DFT results

According to HSE, the In_Si-B_Si complex in Si-I (charge -1, spin 1/2, about C3v symmetry, nucleus: Si with 4 Si at 2.35 to 2.36 Å, 6.25 Å from the atom with the most spin, mean of 3 alike) (remark: the isotropic part lacks core polarization) has a principal ²⁹Si hyperfine value (smallest in size) of -2.58 MHz, a principal ²⁹Si hyperfine value (middle in size) of -2.77 MHz and a principal ²⁹Si hyperfine value (largest in size) of -11.2 MHz.